formula	case	functional	remark	mean internuclear distance r of the bonds taking part in the stretch [Å]
α-cristobalite SiO2(101) with 4.9 single silanols per nm²	band of the Si-O stretch of OH bonded to Si (mixed with the symmetric N-C stretch of CH3 bonded to N; the higher in wavenumber of 2 such; 2 modes per cell) at the reacting site after the step O-H* + Mo(NMe2)4 → O-Mo(NMe2)3* + HNMe2, 1.6 nm² cell	GGA-PBEsol	the product may have lower forms	1.624